According to r2SCAN meta-GGA, polar orthorhombic (Pca21) Hf0.5Zr0.5O2 with Ba on 3.12% of the cation sites and compensating vacancies on 1.56% of the O sites (clamped to the polar phase's (111) plane at -1% biaxial strain, in its own lowest orientation, one quasi-random Zr16Hf15BaO63 cell) (remark: not checked against measurements) has a shortest pseudocubic lattice parameter of 5.038 Å, an intermediate pseudocubic lattice parameter of 5.086 Å and a maximum pseudocubic lattice parameter of 5.262 Å.
At the r2SCAN meta-GGA level, orthorhombic antipolar HfO₂ (space group No. 61, Pbca) containing gadolinium on 12.5% of its cation sites and charge-balancing oxygen vacancies on 3.12% of its O sites (εxx = εyy = -2% referred to the polar phase's (111) plane, this phase's own lowest-energy orientation, one SQS realization, Hf₂₈Gd₄O₆₂) (remark: not checked against measurements) shows a shortest pseudocubic lattice parameter of 5.060 Å, an intermediate pseudocubic lattice parameter of 5.106 Å and a maximum pseudocubic lattice parameter of 5.205 Å.
At the DFT (PBEsol) level, monoclinic (P21/c) ZrO₂ with Al on 3.12% of cation sites and H on 1.56% of anion sites (zero external stress, random alloy modelled by one Zr₃₁AlO₆₃H SQS) (remark: not checked against measurements) shows a shortest pseudocubic lattice parameter of 5.126 Å, an intermediate pseudocubic lattice parameter of 5.191 Å and a maximum pseudocubic lattice parameter of 5.305 Å.
According to DFT (PBEsol), tetragonal (P42/nmc) Hf0.5Zr0.5O2 with Sc on 12.5% of the cation sites and Mo on 6.25% of the cation sites (stress-free, one quasi-random Hf13Zr13Sc4Mo2O64 cell) (remark: not checked against measurements) has a shortest pseudocubic lattice parameter of 5.052 Å, an intermediate pseudocubic lattice parameter of 5.070 Å and a maximum pseudocubic lattice parameter of 5.164 Å.
At the DFT-LDA level, monoclinic ZrO₂, space group P21/c, doped with scandium (12.5% of cation sites) and containing 3.12% compensating oxygen vacancies (εxx = εyy = +2% referred to the polar phase's (111) plane, this phase's own lowest-energy orientation, one SQS realization, Zr₂₈Sc₄O₆₂) (remark: not checked against measurements) shows a shortest pseudocubic lattice parameter of 4.936 Å, an intermediate pseudocubic lattice parameter of 5.051 Å and a maximum pseudocubic lattice parameter of 5.292 Å.
According to r2SCAN meta-GGA, orthorhombic antipolar ZrO₂ (space group No. 61, Pbca) containing barium on 6.25% of its cation sites and charge-balancing oxygen vacancies on 3.12% of its O sites (εxx = εyy = +2% referred to the polar phase's (111) plane, this phase's own lowest-energy orientation, one SQS realization, Zr₃₀Ba₂O₆₂) (remark: not checked against measurements) has a shortest pseudocubic lattice parameter of 5.092 Å, an intermediate pseudocubic lattice parameter of 5.208 Å and a maximum pseudocubic lattice parameter of 5.364 Å.
According to r2SCAN meta-GGA, antipolar orthorhombic (Pbca) HfO2 with Sc on 6.25% of the cation sites and compensating vacancies on 1.56% of the O sites (clamped to the polar phase's (111) plane at 0% biaxial strain, in its own lowest orientation, one quasi-random Hf30Sc2O63 cell) (remark: not checked against measurements) has a shortest pseudocubic lattice parameter of 5.017 Å, an intermediate pseudocubic lattice parameter of 5.070 Å and a maximum pseudocubic lattice parameter of 5.239 Å.
According to DFT-LDA, orthorhombic antipolar HfO₂ (space group No. 61, Pbca) containing lanthanum on 6.25% of its cation sites and charge-balancing oxygen vacancies on 1.56% of its O sites (εxx = εyy = +1% referred to the polar phase's (111) plane, this phase's own lowest-energy orientation, one SQS realization, Hf₃₀La₂O₆₃) (remark: not checked against measurements) has a shortest pseudocubic lattice parameter of 5.002 Å, an intermediate pseudocubic lattice parameter of 5.058 Å and a maximum pseudocubic lattice parameter of 5.224 Å.
According to r2SCAN meta-GGA, orthorhombic antipolar HfO₂ (space group No. 61, Pbca) containing lanthanum on 12.5% of its cation sites and charge-balancing oxygen vacancies on 3.12% of its O sites (εxx = εyy = -2% referred to the polar phase's (001) plane, this phase's own lowest-energy orientation, one SQS realization, Hf₂₈La₄O₆₂) (remark: not checked against measurements) has a shortest pseudocubic lattice parameter of 5.005 Å, an intermediate pseudocubic lattice parameter of 5.184 Å and a maximum pseudocubic lattice parameter of 5.309 Å.
According to DFT-LDA, antipolar orthorhombic (Pbca) HfO2 with Ca on 6.25% of the cation sites and Ta on 12.5% of the cation sites (stress-free, one quasi-random Hf26Ta4Ca2O64 cell) (remark: not checked against measurements) has a shortest pseudocubic lattice parameter of 4.948 Å, an intermediate pseudocubic lattice parameter of 5.006 Å and a maximum pseudocubic lattice parameter of 5.177 Å.
At the r²SCAN+rVV10 level, antipolar orthorhombic (Pbca) ZrO2 with Al on 12.5% of the cation sites and compensating vacancies on 3.12% of the O sites (clamped to the polar phase's (111) plane at +2% biaxial strain, in its own lowest orientation, one quasi-random Zr28Al4O62 cell) (remark: not checked against measurements; the antipolar phase is strongly distorted) shows a shortest pseudocubic lattice parameter of 5.084 Å, an intermediate pseudocubic lattice parameter of 5.117 Å and a maximum pseudocubic lattice parameter of 5.164 Å.